Formula & Space group & Case & Method & Remark & Result \\
\hline
Ba$_2$SrTi$_3$O$_9$ & No. 65 & +1% biaxial strain in the (001) plane & PBEsol & - & lattice constant a 5.641 Å; lattice constant b 16.91 Å; lattice constant c 3.921 Å; density 5.772 g/cm³; mean distance to the nearest neighbour 2.138 Å; shortest distance from Ba to its first shell of neighbours 2.794 Å \\
InB$_7$N$_8$ & No. 8 & - & PET-OMAD-S+D3(BJ) (machine-learned potential) & without LO-TO splitting & highest zone-center phonon frequency 1458 cm-1 \\
ordered AlAs$_{0.5}$Sb$_{0.5}$ & No. 156 & - & PBE & without LO-TO splitting & highest zone-center phonon frequency 347 cm-1 \\
Ta3AlC2 & P63/mmc & -3% uniaxial strain along [0001] & MACE-MPA-0 (machine-learned potential) & - & energy relative to the unstrained cell 12.06 meV/atom; uniaxial stress, positive in tension -9.697 GPa \\
HfSi$_7$C$_4$Ge$_4$ & No. 156 & - & PBE & - & calculated band gap 0.00 eV \\
ReSSe & No. 160 & on the lattice of WSSe & r²SCAN+rVV10 & - & density of states within about 0.2 eV of the Fermi level 0.978 states/eV per atom; mean Fermi velocity 2.367 10⁵ m/s \\
Cs2FBr & R-3m & on the lattice of Cs2FCl & PBE & without LO-TO splitting & highest zone-center phonon frequency 150 cm-1 \\
WReO$_6$ & No. 123 & at 3 GPa & PBE & - & volume 13.7 Å³/atom \\
InAuSb$_2$ & No. 115 & - & PBE & - & elastic constant C13 42.00 GPa; elastic constant C33 48.14 GPa; elastic constant C44 8.26 GPa; Poisson's ratio (Hill average) 0.429; longitudinal speed of sound in a polycrystal 2.773 km/s; transverse speed of sound in a polycrystal 0.976 km/s \\
NiCoPtAl$_3$ & No. 99 & - & PET-OMat-S (machine-learned potential) & - & formation energy -0.72 eV/atom \\
ordered Sn$_{0.125}$Ge$_{0.25}$Si$_{0.625}$ & No. 156 & +1.6% biaxial strain in the (0001) plane & GFN1-xTB (tight binding) & - & energy relative to the unstrained cell 5.356 meV/atom; mean in-plane stress, positive in tension 2.257 GPa \\
ordered Mg$_{0.5}$Zn$_{0.5}$S$_{0.75}$Se$_{0.25}$ & No. 1 & P1 order with 67% unlike pairs & PBEsol & - & energy relative to the Cm order with 58% unlike pairs 7.556 meV/atom \\
lanthanum borate & No. 62 & at 1.5 GPa & PBEsol & - & calculated smallest direct gap 4.836 eV \\
Sc$_5$InN$_6$ & No. 65 & +1.5% biaxial strain in the (100) plane, other dimensions held & optB88-vdW & doubtful & hole mass (harmonic mean over directions) 0.342 m_e \\
KMgAs & No. 129 & -3% biaxial strain in the (100) plane & PET-OMAD-S (machine-learned potential) & without LO-TO splitting & highest zone-center phonon frequency 300 cm-1 \\
ordered WS$_{1.25}$Se$_{0.75}$ & No. 6 & Pm order with 25% unlike pairs & PBE+D3(BJ) & - & formation energy -0.79 eV/atom \\